crystal	case	theory	remark	initial-state O 1s binding energy relative to the average for oxygen in the defect-free film [eV]	initial-state oxygen 1s core-electron binding energy minus that of the same atom without the defect [eV]
a-GaZnO (Ga:Zn = 1:2)	O atom (bonded to 1 Ga and 3 Zn; 3.37 Å from the defect) at an O vacancy holding one H (charge +1; as H on metal; the missing O was bonded to 2 Ga and 1 Zn; nearest metals Zn at 1.9 Å, Ga at 2.0 Å, Ga at 2.4 Å, Zn at 3.2 Å and Ga at 3.3 Å)	r²SCAN	not checked against measurements; a learned potential made the glass; without the cell's charged background, about 0.2 eV higher per unit of positive charge; with the core hole its sign may differ	0.40	0.15
amorphous InGaZnO_x (In/Ga/Zn molar ratio 1/3/6)	O atom (bonded to 2 Ga and 1 Zn; 2.94 Å from the defect) at an O vacancy (charge +2; the missing O was bonded to 1 Ga and 3 Zn; nearest metals Zn at 2.0 Å, Zn at 2.1 Å, Zn at 2.1 Å, Ga at 2.5 Å and Zn at 3.2 Å)	r²SCAN	not checked against measurements; a learned potential made the glass; without the cell's charged background, about 0.2 eV higher per unit of positive charge; with the core hole its sign may differ	0.47	0.17